First-principles data

Task: estimate the PBE0-D3(BJ) result for gaseous MgCp2(CO).
Answer: shortest Mg-C distance, centre to ligand 2.324 Å, max. Mg-C bond length (central atom to ligand) 5.270 Å, IAO charge on the central Mg 1.79 e and Q_Bader of the central Mg 1.71 e

Task: estimate the harmonic transition-state theory on r2SCAN+rVV10//rev-vdW-DF2 result for SiF3CH3(ads) → SiF2CH3(ads) + F(ads) on tetragonal MoSi2(112) (Si termination, F precoverage 14.5 nm⁻²) (A = 1.24 nm²) (remark: the same calculation in rev-vdW-DF2 missed its lab check on clean surfaces' barriers; the surface itself rearranges; the layer rearranges into a higher form than its reference, and a lower one may exist; an adsorbed state may be short-lived; the layer has a lower arrangement that the search missed; counts from the reactant's rearranged layer; the top may be too high, as its layer is in a higher form than the reactant's; may include a further rebuilding of the surface).
Answer: log10 kb (s⁻¹ per site, unit coverages) at 300 °C -0.1

Q: What does DFT (r2SCAN) give for F on O's site in amorphous InGaZnO4 (at an O site originally bonded to Ga at 1.90 Å, Zn at 2.13 Å, In at 2.18 Å, In at 2.25 Å) (remark: a learned potential made the glass; not checked against measurements; one site in one model)?
A: The reaction energy Er for occupying the vacant O site from ½F2 (charge state going from 0 to +1, electron chemical potential at the CBM, negative if downhill) is -4.93 eV and the reaction energy Er for occupying the vacant O site from ½F2 (charge state going from +2 to +1, electron chemical potential at the CBM, negative if downhill) is -4.62 eV.

Q: What does transition-state theory on r2SCAN+rVV10 give for bis(ethylcyclopentadienyl)ruthenium adsorbed on amorphous Si2N2O with 1.7 NH2, 3.4 OH and 3.4 NH per nm² (1.18 nm² cell, gas at 10 Pa) (remark: not checked against measurements; one patch of a glass that a learned potential made; the slab has a lower form)?
A: The log10 of the equilibrium fractional coverage by the intact molecule at 250 °C, ignoring reactions is -5.2.